DFT results

At the DFT-r2SCAN level, diffusion of the pair of substitutional Ge and a vacancy on Si sites along the Σ5 (001) twist grain boundary in diamond-cubic Si (q = 0) (remark: not checked against measurements) shows a segregation energy from the same defect in bulk Si (negative if bound) of -2.39 eV.